{"formula": "(0001) LaF3 surface", "case": "ligand transfer F* + BBr3 → Br* + BFBr2, which hands Br to a top La atom (originally bonded to 9 F), 1.33 nm^2 surface supercell", "xc": "r2SCAN+rVV10", "net Bader charge on the reacting F atom at the saddle point [e]": -0.88, "net Bader charge on the reacting B atom at the saddle point [e]": 1.89, "net Bader charge on the reacting Br atom at the saddle point [e]": -0.61}
{"formula": "Pd(111) + 1.0 F nm⁻² (terrace)", "case": "etch step *PdF + *F → PdF2(g) (the Pd is an adatom, and takes F from the terrace), 1.05 nm^2 surface supercell", "xc": "r2SCAN+rVV10", "remark": "r2SCAN+rVV10's magnetism here may be an artefact; the saddle may be that of another motion", "net Bader charge on the reacting F atom at the saddle point [e]": -0.66}